1. 6H-silicon carbide, P63mc configuration 2 prior to optimization: PET-OMAD-S (machine-learned potential) relative total energy (R3m phase taken as zero) -0.22 meV/atom